Calculated properties

magnesium cyanamide in R-3m (+3% uniaxial strain parallel to [0001]) was studied in DFT-r2SCAN, where its energy relative to the unstrained cell equals 11.17 meV/atom and its uniaxial stress, positive in tension equals 11.29 GPa.
Within MACE-MPA-0 (machine-learned potential), Sr2ZnO3 in Pnma is found to have a volume of 15.2 Å³/atom.
Ni3Au3Ag2 in Fmm2 was studied in MACE-MPA-0 (machine-learned potential), where its energy of formation equals 0.17 eV/atom.
MgRh2PdB in P4/mmm was studied in DFT-PBEsol, where its lowest optical phonon at the zone centre (negative if imaginary) equals 108.3 cm⁻¹, its resistivity from phonons at 300 K (in the basal plane) equals 40.18 μΩ cm, its resistivity from phonons at 300 K (along c) equals 40.39 μΩ cm, its electron-phonon coupling constant λ equals 0.589 and its electrons' mean free path at 300 K equals 3.661 nm.